Within r²SCAN with semicore states, an In atom (bonded to 5 O at 2.06 to 2.27 Å) (the higher in coupling of 2 such) in InGaZnO₄ in a low-density amorphous state at 5.24 g/cm³ (sample 5, generated by quenching, no defect introduced) (remark: such values missed their lab check, which had only other elements; a learned potential made the glass) is found to have a quadrupole coupling C_Q of ¹¹⁵In of 319 MHz.